First-principles data

Formula & Case & Method & Remark & log10 γ (reaction probability per gas-phase collision with the surface, no blocking by the layer, 300 °C) \\
\hline
reaction Ir(EtCp)(chd)* → Ir(chd)* + (EtCp)* on Ir(111) precovered with 3.7 NH per nm² & 1.61 nm² cell, chd: 1,3-cyclohexadiene & harmonic transition-state theory on RPBE//rev-vdW-DF2 & the layer has a lower arrangement that the search missed; the search may have missed a lower arrangement of the layer; any barrier to entering the layer is left out; DFT didn't follow the whole path; the saddle is mainly another motion than the bond's breaking; may be too fast, as any rise to the separated fragments isn't counted & -29.8 \\
loss of one H atom from adsorbed CH$_{3}$CH$_{2}$I to the Mo(110) surface, leaving CH$_{3}$CHI* and H*, at a CH$_{2}$CHCH$_{2}$ precoverage of 2.7 per nm² & A = 1.12 nm² & harmonic transition-state theory on rev-vdW-DF2 & this method missed its lab check on clean surfaces' barriers; the barrier may be too high, as the path starts above the reactants' lowest state; any barrier to entering the layer is left out; may be too fast, as any rise to the separated fragments isn't counted; a reactant or product has no intact minimum; further bonds break past the saddle & -0.8 \\
loss of one H atom from adsorbed CH$_{3}$CH$_{2}$I to the Ru(0001) surface, leaving CH$_{3}$CHI* and H*, at a CH$_{3}$ precoverage of 5.9 per nm² & A = 1.02 nm² & harmonic transition-state theory on r2SCAN+rVV10//rev-vdW-DF2 & the same calculation in rev-vdW-DF2 missed its lab check on clean surfaces' barriers; the barrier may be too high, as the path starts above the reactants' lowest state; any barrier to entering the layer is left out & -3.0 \\